DFT results

Calculations on In3AlN4 (space group Cm) with a photovoltaic cell's simulation (drift-diffusion, with HSE06's gap and AMSET on r2SCAN's bands) yield a cell efficiency under the laser at 405 nm of 28.0 %, a fill factor under the laser at 405 nm of 84 %, a short-circuit current per watt under the laser at 405 nm of 324 mA/W and an open-circuit voltage under the laser at 405 nm of 1.03 V.

With a photovoltaic cell's simulation (drift-diffusion, with HSE06's gap and AMSET on r2SCAN's bands), we obtain for Ca$_2$CuZn$_2$P$_3$ (space group #194) a cell efficiency under the laser at 405 nm of 10.7 %, a fill factor under the laser at 405 nm of 71 %, a short-circuit current per watt under the laser at 405 nm of 326 mA/W and an open-circuit voltage under the laser at 405 nm of 0.46 V.